{"formula": "CdI6Sn2", "sg": "No. 12", "case": "nanosheet, 2 layers", "xc": "r2SCAN+D3(BJ)", "ionization potential [eV]": 5.8}
{"formula": "S4Sb6Te5", "sg": "No. 12", "case": "nanosheet, 2 layers", "xc": "HISS+SOC", "ionization potential [eV]": 5.6}
{"formula": "Bi2O2BrI", "case": "neutral Bi-on-I antisite in a sheet, 24-atom cell", "xc": "r²SCAN", "remark": "doubtful", "ionization potential [eV]": 5.7}
{"formula": "Rb4SeTe", "sg": "R-3m", "case": "(11-20) surface, 11.6 Å film", "xc": "PBEsol", "ionization potential [eV]": 3.5}
{"formula": "O4SrTe (001)", "sg": "No. 60", "case": "7.6 Å film", "xc": "TASK", "ionization potential [eV]": 6.8}
{"formula": "BrOSc", "sg": "No. 59", "case": "nanosheet, 2 layers", "xc": "rVV10", "ionization potential [eV]": 7.3}
{"formula": "BiSbSeTe2", "sg": "No. 8", "case": "nanosheet, 2 layers", "xc": "HSE06+D3(BJ)", "remark": "doubtful", "ionization potential [eV]": 5.2}
{"formula": "SrHOI", "sg": "Pnma", "case": "(010) surface, 4.2 Å film", "xc": "PBEsol", "ionization potential [eV]": 6.0}
{"formula": "Ag2BaSe2SiTe2 (110)", "sg": "No. 42", "case": "7.3 Å film", "xc": "PBEsol+SOC", "ionization potential [eV]": 5.2}
{"formula": "MgTe3Zn2 (010)", "sg": "No. 9", "case": "6.6 Å film", "xc": "HSE12s", "ionization potential [eV]": 5.8}
{"formula": "RbIF", "case": "(101) film, about 8 Å thick (on the ordered crystal's own axes)", "xc": "HSE06", "ionization potential [eV]": 5.1}
{"formula": "Rb2CuVS4", "sg": "Fddd", "case": "(010) surface, 6.6 Å film", "xc": "HSE06", "ionization potential [eV]": 4.8}
{"formula": "ordered In0.5Ga0.5F3 (11-20)", "sg": "No. 148", "case": "10.3 Å film", "xc": "HISS", "ionization potential [eV]": 12.2}
{"formula": "HKSe3 (100)", "sg": "No. 2", "case": "18.9 Å film", "xc": "LDA", "ionization potential [eV]": 4.9}
{"formula": "ordered PdSe0.5S1.5", "sg": "No. 7", "case": "nanosheet, 1 layer", "xc": "rVV10", "ionization potential [eV]": 5.5}
{"formula": "cubic O2Zn (001)", "case": "9.8 Å film", "xc": "HSE06", "ionization potential [eV]": 6.1}